r2SCAN run on tetragonal Pt2MnGa, (112) surface finished: work function = 4.79 eV
r2SCAN+rVV10 run on Co3Sn3As4 [P2_1/c] (remark: the magnetic order is undecided) finished: largest atomic moment = 0.21 μB, magnetisation = 0.01 T, size of the spin polarisation at Fermi level = 15 %, lead of parallel spins over the best other order = 0.0 meV per magnetic atom